Crystal, System, Theory, Remark, "Equilibrium defect charge at EF − EV = 0, referenced to the 4H-SiC valence band [e]", Lowest-formation-energy charge state at the 4H-SiC conduction band minimum [e]
an O vacancy with added H and F near the interface of SiO2 on the polar faces of 4H-SiC, "0.9 Å into the amorphous SiO2 from interface 1, the Si face, (0001), of 4H-SiC against SiO2", r²SCAN, one site in one model; shallow levels aren't counted; its depth differs with its charge, 2, 0.00